Computed values

Compound; Symmetry; Method; Electrons per atom (filled shells, La 5d); Band centre from the Fermi level (filled shells, La 5d) [eV]; Electrons per atom (filled shells, La 4f); Band centre from the Fermi level (filled shells, La 4f) [eV]
Ca5LaMg6; Immm; r²SCAN; 3.3; -1.00; 0.1; -0.50